| Formula | Case | Method | d_min(C_molecule–W_surface) [Å] | z(Hf, precursor) − z(top heavy atom, undisturbed layer) [Å] | net Bader charge of the adsorbed molecule [e] |
|---|---|---|---|---|---|
| bare W(110) | methoxo(methyl)bis(methylcyclopentadienyl)hafnium adsorbed on a full inhibitor layer of acetylacetone (enol) (bound by Hacac → C5H7O2* + ½ H2; 2.7 per nm²), less one molecule per cell,, 1.48 nm² cell | r2SCAN+rVV10 | 2.17 | 1.1 | -0.94 |